Ba4SSe3 [R-3m] was studied in HSE06 hybrid DFT (remark: doubtful: it includes the strain energy of another functional's geometry), where its formation energy equals -2.30 eV/atom.
Within MACE-MPA-0 (machine-learned potential), SeTi [P6₃/mmc] is found to have a formation energy of -1.09 eV/atom. Experiment gives SeTi (phase not stated) a formation enthalpy of -222 kJ/mol, or -1.15 eV/atom (298.15 K, provisional value, uncertainty 42 kJ/mol, phase homogeneity range uncertain, calorimetry).
Within HSE06 hybrid DFT, Pt₂SeTe [P4/mmm] (remark: doubtful: it includes the strain energy of another functional's geometry) is found to have a formation energy of -0.16 eV/atom.
SSeSnZn [R3m] was studied in r2SCAN meta-GGA (remark: doubtful: it includes the strain energy of another functional's geometry), where its formation energy equals -0.50 eV/atom.
Within r2SCAN meta-GGA, In2NBi [P3m1] is found to have a formation energy of 0.08 eV/atom.
Co₂Mo₃NiSi₃ [P3m1] was studied in DFT-LDA, where its formation energy equals -0.07 eV/atom.
Within AM05, GeZn₃ [P6₃/mmc] (remark: doubtful: it includes the strain energy of another functional's geometry) is found to have a formation energy of 0.16 eV/atom.
MoPdSi₃Ti [Amm2] was studied in OFR2 (remark: doubtful: it includes the strain energy of another functional's geometry), where its formation energy equals -0.33 eV/atom.
AsHgP [C2] was studied in r2SCAN meta-GGA (remark: doubtful: it relaxed to a cell whose proportions differ from the given one's by over 8%), where its formation energy equals 0.10 eV/atom.
Within r²SCAN+D3(BJ), FHg [Fm3̄m] is found to have a formation energy of -0.93 eV/atom. Experimentally, Hg2F2 (I4/mmm) has a formation enthalpy of -485 kJ/mol.
Within r2SCAN meta-GGA, CLaSi₂V₂ [P4/mmm] is found to have a formation energy of -0.68 eV/atom.
KTe3 [C2/m] was studied in DFT (PBEsol), where its formation energy equals -0.37 eV/atom.
Within DFT (PBEsol), Ag9Pd [P4/m] is found to have a formation energy of -0.02 eV/atom.
Al₂NiPd₆ [Fmmm] was studied in r2SCAN meta-GGA, where its formation energy equals -0.57 eV/atom.
ZrCu4Cd [F-43m] was studied in DFT-LDA, where its formation energy equals -0.20 eV/atom.
Within DFT (PBEsol), Cu₂GeHgS₄ [Ama2] is found to have a formation energy of -0.25 eV/atom.
PbV₃ [Cmcm] was studied in PET-OMAD-S (machine-learned potential), where its formation energy equals 0.17 eV/atom.
Ca₃Cd₂Cu₂P₄ [P3̄m1] was studied in DFT (PBEsol), where its formation energy equals -0.74 eV/atom.
Ni₄SbSn [P4mm] was studied in SevenNet-l3i5 (machine-learned potential), where its formation energy equals -0.18 eV/atom.
HfFeRhAl [F-43m] was studied in r2SCAN meta-GGA, where its formation energy equals -0.70 eV/atom.
SSn₅Te₄ [R3̄m] was studied in MACE-MPA-0 (machine-learned potential), where its formation energy equals -0.32 eV/atom.
Within r2SCAN meta-GGA, MoNb₂Si₄Zr [R3̄m] is found to have a formation energy of -0.24 eV/atom.
LaPtAlGe [Cmcm] was studied in vdW-DF3-opt2 (remark: doubtful: it includes the strain energy of another functional's geometry), where its formation energy equals -1.04 eV/atom.
Hf₂Sn [I4/mmm] was studied in MACE-MPA-0 (machine-learned potential), where its formation energy equals -0.29 eV/atom.
O₆SY₂ [I4̄2m] was studied in r2SCAN meta-GGA, where its formation energy equals -2.95 eV/atom.
CoNiInSb [Pmma] was studied in DFT-LDA (remark: doubtful), where its formation energy equals -0.12 eV/atom.
MgMn2NP [Cmcm] was studied in WC (remark: doubtful: it includes the strain energy of another functional's geometry), where its formation energy equals -0.65 eV/atom.
Within SOGGA, Ca₄Cu₂OS₅ [C2/m] (remark: doubtful: it includes the strain energy of another functional's geometry) is found to have a formation energy of -1.50 eV/atom.
Within DFT (PBEsol), As₂GeHf₆ [P6̄2m] (P6̄2m ordered phase, 42% dissimilar pairs) is found to have a formation energy of -0.77 eV/atom.
Within r2SCAN meta-GGA, NbRh₈ [I4/mmm] is found to have a formation energy of -0.24 eV/atom.
Within rMS-RPBEl, Al₄Co₈HfNb₃ [Pm3̄m] (remark: doubtful: it includes the strain energy of another functional's geometry) is found to have a formation energy of -0.55 eV/atom.
NiPt₃Se₈ [R3̄m] was studied in DFT-LDA (remark: doubtful: it includes the strain energy of another functional's geometry), where its formation energy equals -0.26 eV/atom.